Task: estimate the PET-MAD-S 1.6 (machine-learned potential) result for AgPt2PdO6 (space group Cmmm, No. 65) (+0.8% (001) biaxial strain).
Answer: energy relative to the unstrained cell 1.643 meV/atom and mean in-plane stress, positive in tension 2.760 GPa

Task: estimate the HSE06 result for In2ZnGeO6 (space group R3, No. 146) (-0.8% [0001] uniaxial strain).
Answer: theoretical band gap 3.27 eV

Task: estimate the HSE06 result for Ga2AuAgLa (space group P4/nmm, No. 129).
Answer: theoretical band gap 0.00 eV

Task: estimate the revTPSS result for spinel Si3N4.
Answer: median energy of the optical transitions 10.18 eV

Task: estimate the PET-OMat-S (machine-learned potential) result for Ni2PtRh2Cu3 (space group Cm, No. 8) (remark: without LO-TO splitting).
Answer: highest zone-center phonon 258 cm-1

Task: estimate the PET-OMat-S (machine-learned potential) result for Ni2SrO6 (space group P-31m, No. 162) (remark: without LO-TO splitting).
Answer: highest zone-center phonon 593 cm-1

Task: estimate the SCAN result for ZnHgO2 (space group R-3m, No. 166) (-2.4% (10-10) biaxial strain, out-of-plane dimension fixed) (remark: doubtful).
Answer: hole mass (harmonic mean over directions) 1.204 m_e

Task: estimate the r2SCAN result for SiGe4 (space group R-3m, No. 166).
Answer: formation energy 0.01 eV/atom

Task: estimate the PBEsol result for ZnCd3Te2Se2 (space group Cm, No. 8) (P1-type order, 50% pairs of dissimilar atoms).
Answer: volume 29.5 Å³/atom

Q: What does HSE06+D3 give for BCl3 (space group P63/m, No. 176) (8 GPa)?
A: The theoretical band gap is 5.26 eV.

Q: What does PBEsol give for AlCo4Mn3 (space group Cmmm, No. 65) (+2.25% (001) biaxial strain, out-of-plane dimension fixed)?
A: The density of states within about 0.2 eV of the Fermi level is 0.653 states/eV per atom, the spin polarisation near the Fermi level is 84.88 %, the largest spin moment on one atom is 2.757 μB, the energy relative to the unstrained cell is 16.07 meV/atom and the mean in-plane stress, positive in tension is 9.813 GPa.

Q: What does HSE06 give for NbNaO3 (space group P4mm, No. 99) (remark: doubtful)?
A: The electron effective mass is 0.43 m_e.

Q: What does r2SCAN give for CoRu3 (space group Imm2, No. 44)?
A: The bulk modulus is 294 GPa.

Q: What does r2SCAN give for Al (space group P6/mmm, No. 191)?
A: The theoretical band gap is 0.00 eV.
Experimentally, Al (Fm-3m) has a band gap of 0 eV (a metal, no gap).

Task: estimate the r2SCAN result for In2AuIr11Sc2 (space group I4/mmm, No. 139) (cell parameters taken from Sc2Pt11AuIn2).
Answer: density of states within about 0.4 eV of the Fermi level 0.903 states/eV per atom

Q: What does mBEEF give for CO2 (space group P42/mnm, No. 136) (4 GPa)?
A: The electron effective mass is 1.00 m_e.